Simulation summary

[HSEsol] Co₄Cu (I4/mmm, #139), neutral Co-site vacancy (next to 12 Co), supercell size: 25 atoms (remark: doubtful: the cells may be in different spin or electronic states, so their differences needn't come from the stated change): DOS within ~0.4 eV of EF = 0.287 states/eV per atom, spin polarization ratio near the Fermi energy = -29.71 %, total magnetization of the cell = 36.84 μB, maximum atom-resolved spin moment = 2.121 μB
[r2SCAN+rVV10] ScTaAl₄ (F-43m, #216), neutral Ta-site vacancy, supercell size: 24 atoms (remark: doubtful): DOS within ~0.4 eV of EF = 0.248 states/eV per atom
[GGA-PBEsol] Sc3C2 (R-3c), Ti substituting for Sc, 1 in 18: DOS within ~0.4 eV of EF = 0.667 states/eV per atom
[r2SCAN meta-GGA] Ag₂In₆Sn (Cm, #8), neutral C at an interstitial site, supercell size: 27 atoms: DOS within ~0.4 eV of EF = 0.387 states/eV per atom
[GGA-PBEsol] Hf₂ZrCo (Cmc2₁, #36): DOS within ~0.4 eV of EF = 1.133 states/eV per atom, E_mix (ref. Zr₃Co and Hf₃Co, both Cmcm) = 2.298 meV/atom
[GGA-PBEsol] TaMo₄CN₄ (P3m1, #156), substitutional O on the C site, 1 in every 4 substituted: DOS within ~0.4 eV of EF = 0.437 states/eV per atom
[MS0] VSe₂ (P-6m2, #187), substitutional As on the Se site (site 1 of 4), 1 in every 24 substituted: DOS within ~0.4 eV of EF = 0.260 states/eV per atom, spin polarization ratio near the Fermi energy = 62.43 %, total magnetization of the cell = 13 μB, maximum atom-resolved spin moment = 1.367 μB
[r2SCAN meta-GGA] Ti₂Ag (I4/mmm, #139), substitutional Ga on the Ti site, 1 in every 18 substituted: DOS within ~0.4 eV of EF = 0.696 states/eV per atom